Computed values

Ag₂SnSiTe₄ [Fmm2], neutral native tin interstitial, cell size N_atoms = 32 by RS-DDH => theoretical widest gap near the Fermi level 0.666 eV, theoretical gap between filled and empty levels 0.666 eV
K5CoSeO2 [P4/mmm] by r2SCAN meta-GGA => largest spin moment on one atom 1.754 μB
HfPtPd2 [I4/mmm], (100) surface, 5.9 Å film by PET-OMat-S (machine-learned potential) => surface energy 1.90 J/m²
C14 Laves phase TaCo₂, substitutional gallium impurity at the cobalt site (site 2 of 2), 12.5% Ga substitution by PBEsol+DMFT => largest lasting moment of a d shell in the paramagnet 0.333 μB, largest instantaneous moment of a d shell 1.513 μB